First-principles data

We ran hybrid DFT (HSE06) on orthorhombic BaSi2O5 and found that its computed band gap is 6.61 eV.
When orthorhombic Sc3Se4 [Cmmm] is calculated with DFT (r2SCAN), the computed band gap is 0.00 eV.
When monoclinic LaTaO4 [P21/c] is calculated with r²SCANh, the computed band gap is 4.87 eV.
We ran hybrid DFT (HSE06) on trigonal Ca2Bi2Mg2O9 [P-3c1] and found that its computed band gap is 3.31 eV.